Simulation summary

Within r2SCAN on HSE06 geometries, a W-for-Ga substitution (W<sub>Ga</sub>) in monoclinic Ga<sub>2</sub>O<sub>3</sub> (charge 0, spin 3/2, on the Ga site with 6 O at a mean 2.00 Å, about Cs symmetry, nucleus: Ga with 6 O at 1.93 to 2.09 Å, 3.13 Å from the atom with the most spin, mean of 2 alike) is found to have a ⁶⁹Ga quadrupole coupling constant of 11.9 MHz and a ∫(ρ↑ − ρ↓) dV over the atom's Voronoi cell of 0.012 electrons.
Within hybrid DFT (HSE06), a pair made of a Ga antisite on the As site and an O-for-As substitution (Ga<sub>As</sub>–O<sub>As</sub>) in ZB AsGa (charge 0, spin 1/2, about C1 symmetry, nucleus: Ga with 1 Ga at 2.37 Å and 3 As at 2.46 to 2.48 Å, 2.37 Å from the atom with the most spin) (remark: rough, as it's sensitive to the k-mesh; the isotropic part lacks core polarization) is found to have a ⁶⁹Ga principal hyperfine coupling constant (smallest in magnitude) of -63.2 MHz, a ⁶⁹Ga A-tensor eigenvalue of intermediate magnitude of -64.7 MHz and a ⁶⁹Ga principal hyperfine coupling constant (largest in magnitude) of -67.1 MHz.
(Be, Hf) co-doped layered hexagonal AlN with 25% Be and 25% Hf on the cation sites, layers held flat (stress-free, one quasi-random Al24Be12Hf12N48 cell) was studied in r2SCAN+rVV10, where its effective number of nearest neighbors of N equals 3.8 and its mean bond length at N sites equals 1.924 Å.
a cell of 16 SrO formula units in the NaCl structure with 4 Be substituting for Sr (one quasi-random cell, stress-free, space group P1, pseudocubic axes a ≤ b ≤ c) was studied in PBEsol on r2SCAN+rVV10 geometries (remark: this method missed its lab check), where its optical dielectric constant ε<sub>opt</sub> (E ∥ a) equals 3.49, its relative permittivity at optical frequencies for E ∥ b equals 3.56 and its high-frequency dielectric constant along c equals 3.49.
A manganese atom occupying an yttrium lattice site in C-type Y2O3 (charge +1, spin 3/2, on the Y site with 6 O at a mean 2.28 Å, about S6 symmetry, nucleus: O with 1 Mn at 2.00 Å and 3 Y at 2.34 to 2.36 Å, 2.0 Å from the atom with the most spin, mean of 6 alike) was studied in hybrid DFT (HSE06), where its net p-electron spin within the atom's projector augmented-wave sphere equals -0.036 electrons.
The reaction Sc(CH3COO)* + CH3COOH(g) → Sc(CH3COO)2* + H* (on O) at a top Sc atom (originally bonded to 5 O) on (111)-oriented bixbyite Sc<sub>2</sub>O<sub>3</sub> with a clean surface (1.67 nm² cell) was studied in RPBE//r2SCAN+rVV10 (remark: not checked against measurements; a state may be metastable), where its ΔE of ligand uptake equals -1.14 eV.
Within r2SCAN+rVV10, the etch step *Ga + *PH2 + HCl(g) → *Ga-Cl + PH3(g) (HCl turning PH2 into PH3; once the site has reacted with 2 HCl) on unpassivated GaP(110) surface (1.25 nm² cell) (remark: not checked against measurements; a better way to the gas may need less; a lower path may exist; the saddle may be that of another motion) is found to have a largest cumulative energy rise from any state to a later one on the reaction and desorption pathway of 1.09 eV.
The band of the Hf-O stretch of OH bonded to Hf and In (one mode per cell) at the reacting site after the step Hf-O-H* + InMe3 → Hf-O-InMe2* + CH4 (earlier: HfCl4 binds at O-H and loses Cl as HCl, then H2O replaces the grafted group's Cl with OH, releasing HCl (three times)) on α-cristobalite SiO<sub>2</sub>(101) with a single-silanol density of 4.9 nm⁻² (1.6 nm² cell) was studied in DFT (PBEsol) (remark: such values missed their lab check in r2SCAN+rVV10; noisy force constants; the product may have lower forms), where its harmonic vibrational wavenumber ν̃ equals 550 cm⁻¹.
Within PBEsol on HSE06 geometries, C on N's site next to Mg on B's site in BN (F-43m) (charge -1, spin 1/2, about C3v symmetry, nucleus: B with 1 C at 1.54 Å and 3 N at 1.57 to 1.58 Å, 1.54 Å from the atom with the most spin, mean of 3 alike) is found to have an a<sub>iso</sub>(¹¹B) of -17.1 MHz, an A<sub>dip</sub>(¹¹B) (A∥ = A<sub>iso</sub> + 2A_dip) of 2.70 MHz, a boron-11 quadrupole coupling constant (QCC) of -1.42 MHz and a ∫(ρ↑ − ρ↓) dV over the atom's Voronoi cell of 0.007 electrons.
A pair made of a Cd-for-Ga substitution and a Mn-for-Ga substitution (Cd<sub>Ga</sub>–Mn<sub>Ga</sub>) in alpha-GaN (charge +1, spin 1, about Cs symmetry, nucleus: Ga with 4 N at 1.92 to 2.03 Å, 3.2 Å from the atom with the most spin, mean of 2 alike) was studied in PBEsol on HSE06 geometries, where its ⁶⁹Ga quadrupole coupling constant equals 24.3 MHz and its ∫(ρ↑ − ρ↓) dV over the atom's Voronoi cell equals 0.010 electrons.
Within a mean-field microkinetic model on rev-vdW-DF2 (worse than guessing on published processes), TiF<sub>4</sub>/SiH<sub>3</sub>Cl thermal ALD of Ti<sub>5</sub>Si<sub>3</sub> (TiF<sub>4</sub> dosed first) on Si/Ti-terminated Ti<sub>5</sub>Si<sub>3</sub>(0001) (doses: 10 Pa for 2 s then 100 Pa for 10 s, with 5 s purges) (remark: this model missed its lab check; some by-products' volatility is assumed; self-limited growth, off the film's composition) is found to have a net number of Si atoms deposited per unit area per cycle at 300 °C of 6.7 atoms/nm² and a net number of Ti atoms deposited per unit area per cycle at 300 °C of 3.3 atoms/nm².
Within HSE06 on r2SCAN geometries, lithium interstitial at the 90-degree C-core basal-plane Shockley partial in CSi (P6<sub>3</sub>mc) (4H polytype, Burgers vector 1/3⟨1-100⟩, line along ⟨11-20⟩, glide plane (0001), core structure: glide set, with the single-period reconstruction, one defect per 12.3 Å of line) (remark: not checked against measurements) is found to have an equilibrium charge state q at the dislocation core for E<sub>F</sub> = E<sub>VBM</sub> + E<sub>g</sub>/2 of 1 e, an equilibrium charge state q in the bulk for E<sub>F</sub> = E<sub>VBM</sub> + E<sub>g</sub>/2 of 1 e and a +1/-1 charge-state transition energy at the dislocation core, referenced to the bulk valence band edge of 2.10 eV.